DFT results

zircon-type HfSiO$_4$, N$_\text{O}$–Si$_\text{Hf}$ center, charge 0, Cs symmetry, atom: the defect's N, with 2 Si and 1 Hf as neighbours by r2SCAN (remark: may depend on the cell's size and k-points) => on-site force constant (stiffest axis, with all other atoms held) 31.0 eV/Å², on-site force constant (middle axis, with all other atoms held) 9.15 eV/Å², on-site force constant (softest axis, with all other atoms held) 8.79 eV/Å²
theta-Al$_2$O$_3$, N$_\text{O}$–Si$_\text{Al}$ center, charge +1, at a 3-fold site of O, C1 symmetry, atom: the defect's N, with 1 Si and 2 Al as neighbours by r2SCAN => on-site force constant (stiffest axis, with all other atoms held) 33.7 eV/Å², on-site force constant (middle axis, with all other atoms held) 23.1 eV/Å², on-site force constant (softest axis, with all other atoms held) 9.21 eV/Å²
Hf1 O4 Zr1 [#7], S$_\text{O}$, polar orthorhombic phase, Hf and Zr in alternate (001) planes, charge -1, at a 3-fold site of O, C1 symmetry, atom: the defect's S, with 2 Zr, 2 Hf and 5 O as neighbours by r2SCAN => on-site force constant (stiffest axis, with all other atoms held) 28.3 eV/Å², on-site force constant (middle axis, with all other atoms held) 16.6 eV/Å², on-site force constant (softest axis, with all other atoms held) 5.88 eV/Å²
wurtzite BeO [#186], F$_\text{O}$–H$_\text{i}$ center, charge -2, Cs symmetry, atom: the defect's H, with 3 Be as neighbours by r2SCAN => on-site force constant (stiffest axis, with all other atoms held) 15.2 eV/Å², on-site force constant (middle axis, with all other atoms held) 13.6 eV/Å², on-site force constant (softest axis, with all other atoms held) 9.80 eV/Å², harmonic zero-point energy with H less that with D 100 meV